Simulation summary

We ran r2SCAN on the (310) surface plane of Sn7Co3 (Im-3m) (spin-unpolarized) and found that its vacuum work function is 4.3 eV.

We ran r2SCAN on the (10-10) surface plane of MoTiN2 (P63/mmc) and found that its γ_surf is 1.3 J/m2.

We ran HSE06 on PtCa4O6 (R-3c) and found that its calculated lowest direct bandgap is 4.20 eV.

When Ho2Ir2Zn (Immm) is calculated with r2SCAN, the volumetric mass density is 13.23 g/cm^3, the formation energy with respect to competing phases is -40 meV/atom and the density of states at the Fermi level is 0.45 per eV per atom.

We ran r2SCAN on CuNiCoGe2 (P3m1) and found that its magnetization M is 0.0 μB/atom.

We ran r2SCAN on the (310) surface plane of RuZr4 (I4/m) and found that its γ_surf is 1.8 J/m2.

When Mg2SrAs2 (P-3m1) is calculated with r2SCAN, the r2SCAN-calculated ε_inf is 7.44.

When GaNiLa3 (C2/m) is calculated with r2SCAN, the magnetization M is 0.0 μB/atom.

We ran r2SCAN on Fe2CoB2 (P4/mbm) and found that its volume per atom is 9 Å³ per atom.

We ran r2SCAN on ZnSr3ON2 (P4/mmm) and found that its magnetization M is 0.0 μB/atom.

We ran PBEsol on the (001) surface plane of Nb25Ba4O40 (P2/m) and found that its vacuum work function is 4.4 eV.

We ran Boltzmann equation in r2SCAN+rVV10 on In2AgAsS2 (I-4m2) and found that its fractional contribution of intermode tunnelling to κ_ph at T = 300 K from the phonon Boltzmann equation in r2SCAN is 6.58 %, its κ_L,max/κ_L,min at 300 K (r2SCAN, BTE) is 2.70, its worst-direction phonon thermal conductivity k_ph at 300 K (Boltzmann transport, r2SCAN) is 0.67 W m-1 K-1, its average relative linewidth ⟨Γ/ω⟩ at 300 K from the r2SCAN phonon Boltzmann equation is 3.18 % and its mean κ_lat at T = 300 K obtained by solving the phonon Boltzmann equation with r2SCAN force constants is 1.42 W m-1 K-1.